Computed values

PBEsol predicts that purple gold (Al₂Au) has a compression modulus of 115 GPa.